First-principles data

Within GGA-PBEsol, monoclinic LaNbO$_{4}$ (space group P2/c, #13) is found to have a K$_{0}$ of 146 GPa. Experiment gives LaNbO4 (C2/c) a bulk modulus of 111 GPa.
Within GGA-PBEsol, cubic Sc$_{3}$Zn (space group Pm$\bar{3}$m, #221) is found to have a K$_{0}$ of 64 GPa.
monoclinic Ru$_{2}$PtNi (space group P2/m, #10) was studied in MACE-MPA-0 (machine-learned potential), where its K$_{0}$ equals 268 GPa.
trigonal Ga$_{4}$TeSe$_{2}$S (space group P3m1, #156) was studied in PET-MAD-S 1.6+D3(BJ) (machine-learned potential), where its K$_{0}$ equals 35 GPa.
rhombohedral Ca$_{10}$As$_{5}$ClBr$_{4}$ (space group R$\bar{3}$m, #166) was studied in PET-OMat-S (machine-learned potential), where its K$_{0}$ equals 30 GPa.
Within GGA-PBEsol, rhombohedral CsO$_{3}$Cl (space group R3m, #160) (in the RbO$_{3}$Cl lattice) is found to have a K$_{0}$ of 27 GPa.
Within PBE+D3(BJ), hexagonal WMoTe$_{4}$ (space group P$\bar{6}$m2, #187) is found to have a K$_{0}$ of 48 GPa.
Within MACE-MPA-0 (machine-learned potential), tetragonal SrAl$_{2}$PbO$_{6}$ (space group P4/mmm, #123) is found to have a K$_{0}$ of 129 GPa.